First-principles data

GeH3Cl (Cmc21), -1% biaxial strain in the (001) plane | HLE17 | theoretical Eg (direct) 6.049 eV
ordered In0.875Al0.125N (Cm, #8), pressure: 8 GPa | GFN1-xTB (tight binding) | V/N 15.4 Å3/atom
CrSiO3 (Pmma, #51) | SOGGA (remark: not the ground state) | magnetic moment per atom 0.80 μB/atom
In2BiSe (R-3m, #166) | MACE-MPA-0 (machine-learned potential) (remark: without LO-TO splitting) | ω_max(Γ) 102 1/cm
In3B5N5P3 (P3m1) | r²SCAN+D3(BJ) | theoretical E_gap 0.00 eV
chalcopyrite MgSiAs2 (I-42d), -4.5% biaxial strain in the (100) plane | SevenNet-0 (machine-learned potential) | V/N 23.2 Å3/atom
Ba3N2 (P-3m1) | r²SCAN | E_f -0.54 eV/atom; vs expt.: Ba3N2 (phase not stated): formation enthalpy = -368 kJ/mol (298 K)
K2FeFCl4 (P4/mmm, #123) | SevenNet-0 (machine-learned potential) (remark: not the ground state) | B0 19 GPa
HfPdFeGa (I-4m2, #119), +1.2% shear, axes [001] and [110] | PBEsol | mean nearest-neighbour (NN) spacing 2.660 angstrom | shortest Ga–neighbor distance in the first coordination shell 2.656 angstrom | d_max from Ga to its first coordination shell 2.691 angstrom
Hf3PtS2Se6 (P2/m, #10) | HSE06+D3 | theoretical E_gap 0.88 eV
TiPtNi2Al4 (R3m, #160) | r²SCAN | cell parameter a 4.167 angstrom | lattice parameter c 21.77 angstrom | calculated density 7.128 g cm⁻³ | mean nearest-neighbour (NN) spacing 2.488 angstrom
AuCu3-type PuAl3 | vdW-DF-cx+SOC | magnetic moment per atom 0.00 μB/atom